| Crystal | Symmetry | System | Functional | Result |
|---|---|---|---|---|
| Al₂GaScN₄ | P3m1 | -0.5% [0001] uniaxial strain | DFT-PBEsol | softest optical mode frequency at q = 0 (negative if unstable) 114.2 cm-1; lattice thermal conductivity (κ_xx + κ_yy + κ_zz)/3 at 300 K 68.31 W/(m K); phonon thermal conductivity κ_ph in the plane normal to c at 300 K 86.70 W/(m K); c-axis κ_lat at 300 K 31.54 W/(m K); direction-averaged lattice contribution to the thermal conductivity at 300 K with every element isotopically pure 69.81 W/(m K) |
| In₂Cu₃Ni | P-3m1 | - | hybrid DFT (HSE06) | softest optical mode frequency at q = 0 (negative if unstable) 72.27 cm-1 |
| GaPtSc | P-6m2 | - | HSEsol+SOC | softest optical mode frequency at q = 0 (negative if unstable) 108.9 cm-1 |
| ZnMg₆O₇ | Immm | - | PET-OMAD-S (machine-learned potential) | softest optical mode frequency at q = 0 (negative if unstable) 124.4 cm-1; lattice thermal conductivity (κ_xx + κ_yy + κ_zz)/3 at 300 K 16.71 W/(m K); direction-averaged lattice contribution to the thermal conductivity at 300 K with every element isotopically pure 17.53 W/(m K) |
| zircon-type LuVO4 | I41/amd | at 6 GPa | DFT-PBEsol | softest optical mode frequency at q = 0 (negative if unstable) 44.56 cm-1; mean electronic dielectric constant ε_∞ 4.584; static refractive index n(0) averaged over directions 2.141; double refraction (n_e − n_o) 0.188 |
| Sr2BaPbTe4 | P2/m | - | DFT-PBEsol | softest optical mode frequency at q = 0 (negative if unstable) 34.44 cm-1; mean electronic dielectric constant ε_∞ 7.976; static refractive index n(0) averaged over directions 2.824 |
| Zn2HfTiO6 | R3 | - | hybrid DFT (HSE06) | softest optical mode frequency at q = 0 (negative if unstable) 100.4 cm-1 |
| stannite ZnCu₂GeS₄ | - | - | DFT (LDA) | softest optical mode frequency at q = 0 (negative if unstable) 84.01 cm-1 |
| Al₂B₃N₄As | Imm2 | - | DFT-PBEsol | softest optical mode frequency at q = 0 (negative if unstable) 164.4 cm-1 |
| α-SnS | Pnma | ε_biax = -3% in the (001) plane | DFT (r2SCAN) | softest optical mode frequency at q = 0 (negative if unstable) 41.97 cm-1 |
| Al₃Pt₄La | R-3m | ε_biax = +1.5% in the (11-20) plane | hybrid DFT (HSE06) | softest optical mode frequency at q = 0 (negative if unstable) 63.51 cm-1 |
| Au₃Mg₅ | Cmmm | - | DFT-PBEsol | softest optical mode frequency at q = 0 (negative if unstable) 19.70 cm-1 |